Computed values

1. AgBiTe2 (space group Pnma): r2SCAN+rVV10 field gradient Vzz (Ag) -6.74 ×10²¹ V/m², field gradient's asymmetry (Ag) 0.13, field gradient Vzz (Bi) -10.2 ×10²¹ V/m², field gradient's asymmetry (Bi) 0.79, quadrupole coupling size (Bi) 104 MHz, highest NQR line (Bi) 16.5 MHz
2. NaLi<sub>2</sub>MnBr<sub>6</sub> (space group P1): HSE06 computed least direct gap 1.15 eV
3. Cs<sub>2</sub>FeAlSe<sub>4</sub> (space group C2): r2SCAN+rVV10 volume 33.0 Å³ per atom
4. Cs<sub>2</sub>Sn(IO<sub>3</sub>)<sub>6</sub> (space group R-3): r2SCAN+SOC valence spin splitting 0.00 meV, valence spin splitting coefficient α 0.00 eV Å, conduction spin splitting 0.00 meV, conduction spin splitting coefficient α 0.00 eV Å
5. AgAs2CuRb4 (space group C2/m): r2SCAN+rVV10 nearest neighbours (Cu–As) 2.33 Å, nearest neighbours (Ag–As) 2.53 Å, nearest neighbours (Rb–As) 3.53 Å
6. CaSn<sub>3</sub> (space group Pm-3m): r2SCAN electrons per atom (filled shells, Sn 5s) 1.7, band centre from the Fermi level (filled shells, Sn 5s) -6.91 eV, electrons per atom (filled shells, Sn 5p) 2.7, band centre from the Fermi level (filled shells, Sn 5p) -2.90 eV
7. C<sub>12</sub>H<sub>12</sub>Eu<sub>2</sub>O<sub>16</sub> (space group P-1): r2SCAN+rVV10 shifted to the HSE06 gap refractive index at 589 nm (at 42° from b) 1.60, refractive index at 589 nm (at 35° from a) 1.76, refractive index at 589 nm (at 4° from c) 1.84
8. PaGeSe (space group I4/mmm): r2SCAN computed band gap with spin-orbit coupling 0.00 eV
9. Sc<sub>3</sub>Ni<sub>7</sub>Al<sub>2</sub> (space group R-3m): r2SCAN width of hyperbolic range 0.00 eV, mean interband ε2 from 800 to 2500 nm 48
10. Sc<sub>4</sub>RhPd<sub>2</sub>Ag (space group R-3m): r2SCAN interband ε2 (3 eV) 5.6, interband ε2 (5 eV) 11
11. AcPtBr (space group P-3m1): r2SCAN+rVV10 electron mass (in the ab plane) 1.2 m_e, electron mass (along c) 11 m_e
12. Cs<sub>2</sub>KLaF<sub>6</sub> (space group P2<sub>1</sub>/c): r2SCAN distance to the next valence band 0.00 eV
13. RbCeP<sub>2</sub>S<sub>6</sub> (space group P2<sub>1</sub>/c): r2SCAN+rVV10 other spins edge below the valence band top 1.10 eV, other spins edge above the conduction band bottom 0.80 eV
14. As2FeRuSr (space group I-4m2): r2SCAN plasma frequency 1.74 eV, rms Fermi velocity 3.51 ×10⁵ m/s, resistivity times mean free path 59.9 ×10⁻¹⁶ Ω m², lowest plasma frequency 1.61 eV, highest plasma frequency 1.81 eV, resistivity times mean free path along best axis 52.1 ×10⁻¹⁶ Ω m²
15. C<sub>11</sub>H<sub>16</sub>N<sub>2</sub>O<sub>2</sub>SiW (space group P-1): r2SCAN r2SCAN gap without the coupling 2.41 eV
16. C<sub>12</sub>H<sub>8</sub>CuN<sub>2</sub>O<sub>4</sub> (space group Cc): r2SCAN+rVV10 elastic constant (C11) 19.9 GPa, elastic constant (C12) 22.1 GPa, elastic constant (C13) 17.7 GPa, elastic constant (C22) 67.2 GPa, elastic constant (C23) 45.7 GPa, elastic constant (C33) 39.4 GPa
17. Ba<sub>2</sub>MnSi<sub>2</sub>O<sub>7</sub> (space group P-42<sub>1</sub>m): r2SCAN+U elastic constant (C11) 138 GPa, elastic constant (C12) 74.4 GPa, elastic constant (C13) 60.8 GPa, elastic constant (C33) 125 GPa, elastic constant (C44) 39.8 GPa, elastic constant (C66) 42.8 GPa
18. AuAlCr<sub>4</sub>S<sub>8</sub> (space group F-43m): r2SCAN+SOC magnetic anisotropy constant -0.052 MJ/m³, magnetic anisotropy energy -0.021 meV per magnetic atom
19. BeInVF6 (space group P1): r2SCAN+U+rVV10 electrons per atom (filled shells, In 5s) 1.8, band centre from the valence band top (filled shells, In 5s) -1.04 eV, electrons per atom (filled shells, In 5p) 0.4, band centre from the valence band top (filled shells, In 5p) -4.16 eV, electrons per atom (filled shells, V 3d) 2.9, band centre from the valence band top (filled shells, V 3d) -2.37 eV
20. CaNbRh (space group P4/nmm): r2SCAN+rVV10 unscreened plasma energy of free electrons 3.35 eV, least unscreened plasma energy over polarisations 2.32 eV, lowest plasmon 10.70 eV, sunlight absorbed by an opaque piece 42 %, daylight through a 10 nm film 19 %, width of hyperbolic range 0.00 eV
21. Bi<sub>2</sub>GaTaO<sub>7</sub> (space group Imma): r2SCAN mean electron effective mass 0.55 electron masses
22. LaPdF7 (space group P21/c): r2SCAN electrons per atom (filled shells, F 2p) 5.5, band centre from the valence band top (filled shells, F 2p) -2.37 eV
23. GaPO<sub>2</sub>S<sub>2</sub> (space group C2): r2SCAN computed band gap 3.41 eV
24. Ca<sub>2</sub>Rh<sub>3</sub>IrAs<sub>4</sub> (space group P-4m2): r2SCAN absorption of a small sphere in water (400 to 700 nm) 24 μm²/μm³, absorption of a small sphere in water (700 to 1350 nm) 6.4 μm²/μm³